First-principles data

crystal, space group, theory, volume [Å^3/atom]
K2CuZnAlTe4, I222, r²SCAN+rVV10, 29.9
Ag2CoO2, R-3m, r²SCAN+U+rVV10, 11.5
Mg4Ni3Ga2O10, C2/m, HSE06, 9.5
TaTe2, C2/m, r²SCAN+D4, 27.1
Cu2Te, C2/m, r²SCAN, 19.7
La2SiO, R-3m, r²SCAN, 23.1
Sc3Hf3Pd2Al4, F-43m, r²SCAN, 18.8
HfMoC2, R-3m, r²SCAN, 11.3